{"compound": "NiMn3", "space_group": "Pm-3m", "method": "rMS-RPBEl", "remark": "doubtful", "ΔEf [eV atom⁻¹]": 0.16}
{"compound": "Zn3Pd2Mg", "space_group": "P6/mmm", "method": "PET-OMAD-S (machine-learned potential)", "compression modulus [GPa]": 109}